Simulation summary

r²SCAN on r²SCAN+rVV10 geometries predicts that intact adsorbed Si(nPr)(OMe)3 on bare TiN(100) (coverage 0.56 per nm²) has a WF after adsorption of 2.42 eV.